DFT results

hexagonal BaAg5(11-21)/orthorhombic AlGaN2(100) [wurtzite (11-20)] by r²SCAN+rVV10 with HSE06 band edges (remark: this method failed a lab check: a barrier's change between two metals on one substrate) → n-SBH 1.96 eV, p-SBH 2.43 eV